Computed values

## bare W(110) versus amorphous Si3N4 with 4.3 NH2 and 4.3 NH per nm², initial uptake of tetrakis(dimethylamido)hafnium after the inhibitor 1-hexyne (100 Pa; a layer with a one-molecule gap in each cell wherever it stays), precursor at 10 Pa
transition-state theory on rev-vdW-DF2//r2SCAN+rVV10 (no better than guessing on published processes) results
remark: this method missed its lab check on sticking probabilities; first steps on ideal surfaces, not a film's selectivity; one patch of a glass that a learned potential made; the slab has a lower form; this approach missed its lab check on selectivity; uptake on W(110) is rough
log10 of the uptake rate on W(110) over that on Si3N4 (150 °C): -22.2
log10 of the uptake rate on W(110) over that on Si3N4 (250 °C): -18.0
log10 of the uptake rate on W(110) over that on Si3N4 (350 °C): -15.1